Simulation summary

| crystal | system | theory | remark | ¹⁷O NMR quadrupolar coupling parameter C_Q [MHz] |
|---|---|---|---|---|
| amorphous InGaZnO4 | O atom (bonded to 1 In and 3 Zn; 3.17 Å from the defect) at interstitial H (charge -1; as H on metal; nearest metals Zn at 1.7 Å, Zn at 1.7 Å, Ga at 2.8 Å, Zn at 3.4 Å and Ga at 3.5 Å) | HSE06 on r²SCAN geometries | such values missed their lab check; a learned potential made the glass; usually not the lowest form at this charge; includes a lasting rearrangement of the glass | 1.72 |